When LiBr (100) on top of Zn2SnO4 (001) [spinel (100)] is calculated with r2SCAN+rVV10 with HSE06 band edges, the hole barrier from LiBr into Zn2SnO4 is 0.281 eV and the electron barrier from Zn2SnO4 into LiBr is 3.60 eV.